Calculations on a germanium-on-aluminum substitution (Ge_{Al}) (next to 8 Al and 4 Ti) in TiMoAl₆ [P4/mmm] (1 in 24) with SCAN (remark: doubtful: it includes the strain energy of another functional's geometry) yield a substitution energy of 0.1 eV.

With MACE-MPA-0 (machine-learned potential), we obtain for a germanium-on-antimony substitution (Ge_{Sb}) (site 2 of 4) in In₃Al₂PSb₄ [R3m] (1 in 16) a substitution energy of 0.4 eV.